Simulation summary

* ScAl3S4F4 (P3m1): rVV10 c$_{33}$ 25.51 GPa, c$_{44}$ 11.60 GPa, Hill-averaged Poisson ratio 0.314